Computed values

| Compound | Case | Theory | Remark | Result |
|---|---|---|---|---|
| Cu2O(100) surface bearing 5.6 bridging OH groups per nm², representing the native oxide of copper | reaction RuCp2 → C10H9Ru* + H* (by C-H scission; RuCp2 = bis(cyclopentadienyl)ruthenium), 1.43 nm² periodic slab, gas held at 10 Pa | transition-state theory on r2SCAN+rVV10 | this method missed its lab check on sticking probabilities; a higher saddle may lie on the way | log10 of the prefactor of the reaction from the adsorbed state in s⁻¹ (250 °C) 13.0; log10 of the rate constant of the reaction from the adsorbed state in s⁻¹ (250 °C) -1.6 |
| a-Si3N4 surface bearing 4.3 NH2 groups and 4.3 NH groups per nm² | reaction [CHO2]* + MoO2Cl2 → Cl* + [CHO2]MoO2Cl at a full inhibitor layer of HCOOH (bound by HCOOH + NH2* → CHO2* + NH3; 4.3 per nm²), less one molecule per cell,, 1.16 nm² periodic slab, gas held at 10 Pa | transition-state theory on r2SCAN+rVV10 | not checked against measurements; an unconfirmed saddle; its edge-sharing tetrahedra may be unusually reactive; one patch of a glass that a learned potential made; the slab has a lower form; with estimated vibrations | log10 of the prefactor of the reaction from the adsorbed state in s⁻¹ (400 °C) 13.2; log10 of the rate constant of the reaction from the adsorbed state in s⁻¹ (400 °C) -0.3 |
| clean W(110) | reaction [C5H7O2]* + Ru(EtCp)2 → EtCp* + [C5H7O2]Ru(EtCp)* (Ru(EtCp)2 = bis(ethylcyclopentadienyl)ruthenium) at a full inhibitor layer of acetylacetone (enol) (bound by Hacac → C5H7O2* + ½ H2; 2.7 per nm²), 1.48 nm² periodic slab, gas held at 10 Pa | transition-state theory on r2SCAN+rVV10 | not checked against measurements; from a constrained structure, not a true saddle; with estimated vibrations | log10 of the prefactor of the reaction from the adsorbed state in s⁻¹ (250 °C) 12.6; log10 of the rate constant of the reaction from the adsorbed state in s⁻¹ (250 °C) -37.8 |
| amorphous Al2O3 with 7.2 OH/nm² | reaction O-H* + Ru(EtCp)(dmpd) → O-Ru(dmpd)* + EtCpH (Ru(EtCp)(dmpd) = (2,4-dimethylpentadienyl)(ethylcyclopentadienyl)ruthenium), 1.11 nm² periodic slab, gas held at 10 Pa | transition-state theory on r2SCAN+rVV10 | this method missed its lab check on sticking probabilities; crowded by its periodic images; one patch of a glass that a learned potential made; the slab has a lower form; with estimated vibrations | log10 of the prefactor of the reaction from the adsorbed state in s⁻¹ (250 °C) 11.7; log10 of the rate constant of the reaction from the adsorbed state in s⁻¹ (250 °C) -4.4 |